{"formula": "Ti₂AgAl₃", "sg": "#156", "xc": "PET-OMAD-S (machine-learned potential)", "K0 [GPa]": 100}
{"formula": "ZnCd₂Al₃Bi₃Se₃", "sg": "#8", "xc": "SevenNet-0 (machine-learned potential)", "K0 [GPa]": 39}
{"formula": "Nb4B2SnTe", "sg": "P-6m2", "xc": "MACE-MPA-0 (machine-learned potential)", "K0 [GPa]": 170}
{"formula": "TiMoGe", "sg": "#139", "xc": "MACE-MPA-0 (machine-learned potential)", "remark": "doubtful: the cell is unstable against strain in DFT", "K0 [GPa]": 172}
{"formula": "CaZn₂P", "sg": "#8", "xc": "PET-OMat-S (machine-learned potential)", "K0 [GPa]": 54}
{"formula": "NbV₂C₂", "sg": "#166", "xc": "PBEsol", "K0 [GPa]": 247}
{"formula": "Cd2ZnSeTe2", "sg": "Cmc21", "xc": "PBEsol", "K0 [GPa]": 48}
{"formula": "ordered Sn₀.₅Ge₀.₁₂₅Si₀.₃₇₅", "sg": "#160", "xc": "HSE06", "K0 [GPa]": 55}
{"formula": "WMoNiAl", "sg": "#216", "xc": "PET-OMat-S (machine-learned potential)", "K0 [GPa]": 202}
{"formula": "ZrSc₃Au₄", "sg": "#107", "xc": "MACE-MPA-0 (machine-learned potential)", "K0 [GPa]": 93}
{"formula": "ZrTiGe", "sg": "#129", "xc": "PBEsol", "K0 [GPa]": 139}
{"formula": "CaCuIn₅", "sg": "#123", "xc": "PBEsol", "K0 [GPa]": 53}
{"formula": "RbNaPtH₂", "sg": "#160", "xc": "PBEsol", "K0 [GPa]": 13}
{"formula": "Hg6S3Se2Te", "sg": "R3m", "xc": "PET-OMat-S (machine-learned potential)", "K0 [GPa]": 42}
{"formula": "CuRh₃", "sg": "#139", "xc": "HISS", "K0 [GPa]": 254}
{"formula": "TiTa₃Si₂", "sg": "#42", "xc": "PET-OMat-S (machine-learned potential)", "K0 [GPa]": 194}